formula & space group & system & method & result \\
\hline
CuCo3Ni2S8 (copper cobalt nickel sulfide) & R3m & point defect Cu_Co^0, 28-atom host supercell & r2SCAN & density of states within about 0.4 eV of the Fermi level 0.490 states/eV per atom \\
intermetallic FrTl2In & P21/m & - & r2SCAN & density of states within about 0.4 eV of the Fermi level 0.460 states/eV per atom \\
intermetallic IrIn3(100) & Pnma & 7.5 Å thin film & HSE06 & density of states within about 0.4 eV of the Fermi level 0.372 states/eV per atom \\
intermetallic LaY4Ag & P4/mmm & point defect Cd_Ag, substitution level 1/4 & PBEsol & density of states within about 0.4 eV of the Fermi level 1.413 states/eV per atom \\
intermetallic TiMo4 & R-3m & point defect Ta_Ti, substitution level 1/7 & HSE06 & density of states within about 0.4 eV of the Fermi level 0.421 states/eV per atom \\
La2Ru2CGe2 & C2/m & - & PBEsol & density of states within about 0.4 eV of the Fermi level 0.514 states/eV per atom \\
K2NaZnF6 (potassium sodium zinc fluoride) & I4/m & point defect Sr_K, substitution level 1/6 & r2SCAN & density of states within about 0.4 eV of the Fermi level 0.501 states/eV per atom \\
Cu3Au-type PdCu3 & - & point defect Ge_Pd, substitution level 1/8 & WC & density of states within about 0.4 eV of the Fermi level 0.311 states/eV per atom \\
intermetallic Ru4Rh3 & P63/m & - & PBEsol & density of states within about 0.4 eV of the Fermi level 1.002 states/eV per atom; shear modulus (Hill average) 168.7 GPa; Young's modulus (Hill average) 431.5 GPa; elastic constant C11 574.8 GPa; elastic constant C12 197.6 GPa; elastic constant C13 183.1 GPa \\
intermetallic Ti3Ta2NbRu6 & I4mm & - & PBEsol & density of states within about 0.4 eV of the Fermi level 1.105 states/eV per atom \\
Y6RhTe2 (yttrium rhodium telluride) & P31m & point defect Rh_i^0, 27-atom host supercell & PBEsol & density of states within about 0.4 eV of the Fermi level 0.929 states/eV per atom \\
intermetallic BaCaMg & C2/m & - & r²SCAN+SOC & density of states within about 0.4 eV of the Fermi level 1.173 states/eV per atom \\